Calculated properties

## Zr2USr3N6 (C2/m, no. 12), for T = 600 K
r2SCAN meta-GGA results
remark: metallic, and in good metals electrons carry most of the heat; the lattice part leaves out scattering by electrons, so may be too high
a-axis lattice thermal conductivity: 3.5 W/m·K
phonon thermal conductivity along b: 3.4 W/m·K
κL,c: 3.5 W/m·K